Calculations on Ta_Mo× (site 2 of 2) in TaWMo₂N₄ (#5) (24-atom supercell, referenced to the pure elements) with PBEsol yield a defect formation enthalpy ΔH_f of -1.73 eV.
Calculations on V_Co× (next to 6 Co and 6 Ir) in Ir₃Co₅ (#139) (Ir-rich limit, 32-atom supercell) with r2SCAN yield a defect formation enthalpy ΔH_f of 1.83 eV.
Calculations on V_Ba× in Ba₃AlN₃ (#176) (42-atom supercell, referenced to the pure elements) with r2SCAN yield a defect formation enthalpy ΔH_f of 4.82 eV.
Calculations on a neutral F vacancy (site 1 of 4) in Cs2PaF7 (C2/c) (40-atom cell, from the pure elements) with r2SCAN (remark: doubtful: it includes the strain energy of another functional's geometry) yield a defect formation enthalpy ΔH_f of 4.29 eV.